First-principles data

rev-vdW-DF2//r²SCAN+rVV10 run on otherwise H-terminated Ge(001)-(2×1), reaction F* + H* → HF(g) (recombinative desorption) at facing atoms of two dimer rows (Ge-F and Ge-H), 2.56 nm² simulation cell (remark: r2SCAN+rVV10 missed its lab check on barriers; a state with two lone dangling bonds may have a lower, spin-polarized form) finished: activation barrier = 1.78 eV, reverse barrier (from the adsorbed products) = 0.38 eV, overall barrier (largest rise from any state to a later one, desorption included) = 1.86 eV
HSE06-D3(BJ)//r²SCAN+rVV10 run on Si₀.₅Ge₀.₅(100)-2×1 with one Cl saturating the dangling bond of each dimer atom, etch step (*Ge)SiCl3 + *Ge-Cl → *Ge + *Ge + SiCl4(g) (SiCl4 leaving, with a neighbour's Cl; once the site has reacted with 2 Cl2), at the Si that starts bonded to Cl at 2.07, Cl at 2.07, Cl at 2.08, Cl at 2.68 and Ge at 2.55 Å, whose 2.55 Å bond breaks, 1.22 nm² cell (remark: r2SCAN+rVV10 missed its lab check on barriers; includes the strain of a crowded layer; one random arrangement of the alloy) finished: activation barrier = 0.33 eV, overall barrier (largest rise from any state to a later one, desorption included) = 0.39 eV